With optB86b-vdW, we obtain for YSc<sub>2</sub>Rh<sub>3</sub>Ni<sub>6</sub> in C2/m, No. 12 (remark: doubtful: it includes the strain energy of another functional's geometry) a mixing energy relative to ScRhNi<sub>2</sub> and YRhNi<sub>2</sub> in the P4/mmm structure of 7.038 meV per atom. Calculations on Y<sub>2</sub>ScRh<sub>3</sub>Ni<sub>6</sub> in C2/m, No. 12 with GGA-PBEsol yield a mixing energy relative to ScRhNi<sub>2</sub> and YRhNi<sub>2</sub> in the P4/mmm structure of 6.060 meV per atom, a VRH Poisson's ratio of 0.322, a longitudinal sound speed in the polycrystalline material of 5.274 km s⁻¹, a shear sound speed (polycrystalline) of 2.702 km s⁻¹ and a θ<sub>D</sub>^el of 374.0 K.